Computed values

Formula & System & Functional & Remark & Result \\
\hline
thermal ALD of Mo5Si3 on Si-terminated Mo5Si3(110) from MoH2Cp2, then SiH4, then H2 & doses: 10 Pa for 2 s then 100 Pa for 10 s then 100 Pa for 10 s, with 5 s purges & a mean-field microkinetic model on RPBE//rev-vdW-DF2 (worse than guessing on published processes) & this model missed its lab check; the model has no sink for the precursor's carbon, so any that stays limits growth; no growth of Mo5Si3, with solid SiC favoured; that may be false, as this functional puts deposition too far uphill & net Mo deposition per ALD cycle at 100 °C 0.00 atoms/nm²; net Si deposition per ALD cycle at 100 °C 0.00 atoms/nm²; net Mo deposition per ALD cycle at 200 °C 0.00 atoms/nm²; net Si deposition per ALD cycle at 200 °C 0.00 atoms/nm²; net Mo deposition per ALD cycle at 300 °C 0.00 atoms/nm²; net Si deposition per ALD cycle at 300 °C 0.00 atoms/nm² \\
thermal ALD of molybdenum on Mo(110) with Mo(C$_6$H$_6$)(CO)$_3$ as the precursor and 1,3-cyclohexadiene as the co-reactant & doses: 10 Pa for 2 s then 100 Pa for 10 s, with 5 s purges, chd: 1,3-cyclohexadiene & a mean-field microkinetic model on optB88-vdW//rev-vdW-DF2 (worse than guessing on published processes) & this model missed its lab check; the model has no sink for the precursor's carbon, so any that stays limits growth; no growth of Mo, with solid C favoured; that may be false, as this functional puts deposition too far uphill; the precursor alone deposits more if its residues can form a compound; not yet steady & net Mo deposition per ALD cycle at 300 °C 0.12 atoms/nm² \\